* TaGe2(10-10) (P6222) on CaO(100) (Fm-3m): r²SCAN+rVV10 (remark: this method failed a lab check: work of separation) W_sep 1.47 J/m2
* Zr(10-11) (P63/mmc) on BAs(110) (F-43m): r²SCAN+rVV10 (remark: this method failed a lab check: work of separation) W_sep 3.23 J/m2